Calculated properties

* Ca2ZnN2 (I4/mmm): DFT-r2SCAN bulk modulus B_0 88 GPa
* tantalum tungsten cobalt phosphide (TaW2Co3P3) (No. 38): DFT-PBE volume per atom 12.5 Å³/atom
* CuMg2BSe4 (No. 7): r²SCAN+rVV10 volume per atom 21.1 Å³/atom
* Ni6Si2As (No. 189): DFT-PBE E_f -0.42 eV per atom
* lutetium zinc hafnium oxide (Lu2ZnHfO6) (No. 36): an optimally tuned hybrid (PBE-based) SR exact-exchange weight from optimal tuning 26.1 %, spatial spread of the Wannier orbital on which the hybrid functional is tuned 1.20 Å²
* L10 FeNi (No. 123): DFT-r2SCAN mass density 8.52 g/cm³, signed distance to the hull of all other phases (positive above) -8 meV/atom, cohesion energy 4.76 eV per atom, total density of states (TDOS) at E_F 0.61 per eV per atom [experiment: FeNi (tetrataenite, P4/mmm): density 8.28 g/cm³]
* aluminum vanadium oxide (AlVO3) (No. 161): r²SCAN+U E_f -2.92 eV per atom
* La3ZrAs5 (P63/mcm): DFT-PBE volume per atom 24.2 Å³/atom
* lithium cobalt iron sulfide (LiCo3FeS5) (No. 1): r²SCANh magnetization M 0.10 Bohr magnetons per atom
* Pb3Bi2Te2Se4 (No. 166): r²SCAN+rVV10 E_f -0.52 eV per atom
* strontium indium tungsten oxide (Sr2InWO6) (No. 14): r²SCAN+U largest local moment 0.43 μB, saturation magnetisation μ_0M_s 0.09 T, energy of the lowest non-ferromagnetic order relative to the ferromagnetic state 1 meV per magnetic atom
* calcium lead iodide (Ca2PbI6) (No. 148): r²SCAN+rVV10 mass density 4.72 g/cm³, signed distance to the hull of all other phases (positive above) -1 meV/atom, cohesion energy 3.28 eV per atom